First-principles data

1. (001) triclinic Bi<sub>2</sub>LiNaO<sub>6</sub> surface [P-1], slab: large: the study of adsorption in HSE06 (starting from r²SCAN's structures) ΔE<sub>ads</sub>(OH) at the HSE06 level 2.58 eV
2. (001) monoclinic KNb<sub>3</sub>O<sub>8</sub> surface [P2<sub>1</sub>/m], slab: large: the study of adsorption in HSE06 (starting from r²SCAN's structures) ΔE<sub>ads</sub>(OH) at the HSE06 level 2.43 eV
3. Cu4Mg4NiO9 [C2/m], (80-1) surface, slab: large: the study of adsorption in HSE06 (starting from r²SCAN's structures) ΔE<sub>ads</sub>(OH) at the HSE06 level 1.74 eV
4. (100) orthorhombic Lu<sub>2</sub>Mo<sub>3</sub>O<sub>12</sub> surface [Pbcn]: the study of adsorption in HSE06 (starting from r²SCAN's structures) ΔE<sub>ads</sub>(OH) at the HSE06 level 2.22 eV
5. ZnGeMoO6 [Pbcn], (010) surface, slab: large: the study of adsorption in HSE06 (starting from r²SCAN's structures) ΔE<sub>ads</sub>(OH) at the HSE06 level 2.52 eV
6. (100) tetragonal Mo<sub>2</sub>O<sub>8</sub>SmTl surface [P4/nnc]: the study of adsorption in HSE06 (starting from r²SCAN's structures) ΔE<sub>ads</sub>(OH) at the HSE06 level 2.34 eV
7. (0001) ilmenite-type MnNiO<sub>3</sub> surface, slab: large: the study of adsorption in HSE06 (starting from r²SCAN's structures) ΔE<sub>ads</sub>(OH) at the HSE06 level 1.36 eV
8. (110) sillenite Bi<sub>12</sub>O<sub>20</sub>Si surface, slab: large: the study of adsorption in HSE06 (starting from r²SCAN's structures) ΔE<sub>ads</sub>(OH) at the HSE06 level 1.64 eV